Simulation summary

crystal	space group	case	theory	remark	result
Ni2BeAl	Fm-3m	spin-orbit: if heavy	phonons alone in r2SCAN, at 300 K	-	phonon-limited electrical resistivity at 300 K 6.32 micro-ohm cm; electron mean free path λ at 300 K (r2SCAN, with any SOC correction) 13.9 nm
Ge2N3H	P-3	-	r2SCAN	-	shear elastic modulus 42 GPa; Young's modulus 109 GPa
AlNb3O6	P6_322	-	HSE06, of the electrons alone, at long wavelengths	-	optical birefringence 1.377; refr. index 2.933
KRhSe2	R-3m	-	r2SCAN+rVV10	-	ΔH_f -0.87 eV atom⁻¹
Hg2Ni3WO8	P4_332	-	r2SCAN+U	-	theoretical energy gap 1.33 eV
Sn4WO11	P-1	-	r2SCAN	-	shear elastic modulus 83 GPa; Young's modulus 214 GPa
SrCaO2	R-3m	-	an optimally tuned hybrid (PBE-based, with a spin-orbit correction)	-	theoretical energy difference ΔE_g between the smallest direct and fundamental band gaps using the optimally tuned (OT) hybrid 0.26 eV
Li3UO3N	C2/m	-	r2SCAN	-	mass per unit volume 5.93 g/cm^3; crystal binding energy relative to isolated atoms 5.27 eV atom⁻¹
hafnium titanate (HfTiO4)	P2/c	-	r2SCAN with the gap of HSE06, with independent particles	-	extinction coefficient κ of the film at a wavelength of 365 nm 0.00; real part of the film's complex refractive index at 365 nm 2.37
MgTiTeO6	P4_2nm	temperature: 300	r2SCAN+U	-	largest principal value of the r2SCAN+U BTE lattice thermal conductivity tensor at 300 K 14.48 W m⁻¹ K⁻¹; directionally averaged isotopically pure lattice thermal conductivity κ_lat at 300 K from the Boltzmann transport equation with r²SCAN+U 14.64 W m⁻¹ K⁻¹; r2SCAN+U BTE 4ph share of heat-carrying phonon scattering at T = 300 K 2.7 %; phonon mean free path at 50% cumulative lattice thermal conductivity at 300 K (BTE, r2SCAN+U) 69.2 nm; BTE-calculated LTC along the a axis at 300 K using r2SCAN+U 14.48 W m⁻¹ K⁻¹; b-axis lattice thermal conductivity κ_l at T = 300 K from Boltzmann transport theory at the r²SCAN+U level 14.48 W m⁻¹ K⁻¹
SrPo3	I4/mmm	-	r2SCAN	the magnetic order is undecided	largest atomic magnetic moment 0.22 μB; spontaneous magnetization 0.05 T; modulus of the electron spin polarization P(E_F) 63 %; energy by which FM order is favored over the best competing order 1 meV per magnetic atom
(11-20) Ag3Au3Ge10P12 surface	R3m	-	r2SCAN	perhaps lowered by a distortion	γ_surf 0.92 J/m2
LiHfS2	Fd-3m	-	r2SCAN	-	total magnetic moment per atom 0.00 μB per atom
yttrium metaborate (YB3O6)	R3	-	HSE06	-	total magnetic moment per atom 0.00 μB per atom
(10-11) Sr2In3GaAs4 surface	P3m1	-	r2SCAN	may be polar	γ_surf 0.71 J/m2
Cu3Ti2O6	C2/m	-	r2SCAN+U	-	shear elastic modulus 28 GPa; Young's modulus 73 GPa
Sr6PbFe4O10Br4Cl2	P-4m2	-	HSE06	or more, without spin-orbit coupling	largest eigenvalue of the HSE06 hole effective mass tensor 50 m_e
palladium(II) bromide (PdBr2)	Pnnm	temperature: 600, carriers: electrons, doping: 19	r2SCAN	-	inverse electron lifetime due to polar phonons in the impurity-free crystal at 600 K 135.9 per ps; CBM deformation potential E_def 0.5 eV; electronic relative permittivity ε_el provided to AMSET 6.4; static relative permittivity supplied to AMSET 7.2; effective PO phonon energy ħω_PO 12 meV; P-wave modulus (AMSET input) 19 GPa
Mg2VO3	I4/mmm	(001) surface	r2SCAN	may be polar	γ_surf 1.24 J/m2
ScAl7N8	P3m1	-	r2SCAN	-	ion-clamped dielectric constant 4.52; lowest zone-center optical phonon frequency 202 cm-1; highest phonon frequency at Γ with the non-analytical term correction 894 cm-1; average polar-mode frequency ⟨ω⟩ 612 cm-1
Li2Ni19Si6O32	R3m	-	r2SCAN	-	largest atomic magnetic moment 1.67 μB; spontaneous magnetization 0.04 T; energy by which FM order is favored over the best competing order -91 meV per magnetic atom
AlSiP3	Pnma	temperature: 600, bands: hse06, carriers: electrons, doping: 19	strained cells' stresses (r2SCAN)	-	P-wave modulus (AMSET input) 183 GPa
Ca2OCl2	P21/c	-	r2SCAN	-	B_0 46 GPa
CaCd(CN2)2	R-3m	-	QSGW	-	E_g^dir (QSGW) 6.11 eV